{"compound": "CsRbO", "space_group": "Pmn21", "method": "DFT-r2SCAN", "volume [Å³/atom]": 29}
{"compound": "barium polonide", "space_group": "Fm-3m, No. 225", "method": "r2SCAN+rVV10", "energy of formation [eV/atom]": -1.9}